Simulation summary

When orthorhombic TaWN2 (#25) (-1.5% biaxial strain in the (001) plane) is calculated with DFT (PBEsol), the near-Fermi-level density of states (DOS, window half-width ≈ 0.4 eV) is 0.380 states/eV per atom.